DFT results

Cu3Ag2In (C2), constrained to the Ag2Au3In lattice; DFT-PBEsol; calculated band gap: 0.00 eV
Fe4As3PSe4 (P-1), P-1 site ordering, fraction of unlike pairs = 40%; DFT-HSE06; energy relative to the P1 order with 50% unlike pairs: -0.678 meV/atom
CuRhSnSe4 (Imma); PBEsol+DMFT; largest lasting moment of a d shell in the paramagnet: 0.000 μB; largest instantaneous moment of a d shell: 1.183 μB
C4H5N3O5 (P-1), -2.4% biaxial strain in the (001) plane; rVV10 (remark: doubtful); hole mass (harmonic mean over directions): 3.802 m_e
Fe2TlSe2 (I4/mmm); WC; density of states within about 0.2 eV of the Fermi level: 0.595 states/eV per atom; spin polarisation near the Fermi level: 19.78 %; largest spin moment on one atom: 2.513 μB; magnetocrystalline anisotropy (positive for an easy axis): -0.130 meV/atom; magnetocrystalline anisotropy per volume (positive for an easy axis): -1.061 MJ/m³; orbital moment of the most magnetic element: 0.095 μB
Cu2CoI4 (Fmm2); mBJ (remark: doubtful); mean electron effective mass: 2.63 electron masses
MgAg5 (C2/m); HISS+SOC; calculated band gap: 0.00 eV
zinc-blende MgSe, strained +1.12% in shear between [001] and [110]; mBEEF; mean electron effective mass: 0.24 electron masses
BeGePSb (Cc); SCAN; hole mass (harmonic mean over directions): 0.165 m_e
Sc4ZrN5 (I4/m), on the lattice of Y4ZrN5; DFT-HSE06; density of states within about 0.2 eV of the Fermi level: 0.154 states/eV per atom
Co2Cu5Ni5 (C2/m); EAM (force field); shear modulus (Hill average): 72.72 GPa; Young's modulus (Hill average): 188.8 GPa; Poisson's ratio (Hill average): 0.298; longitudinal speed of sound in a polycrystal: 5.320 km/s; transverse speed of sound in a polycrystal: 2.854 km/s; elastic Debye temperature: 422.8 K
elpasolite Cs2NaYbF6; SevenNet-0 (machine-learned potential); volume: 19.3 Å³ per atom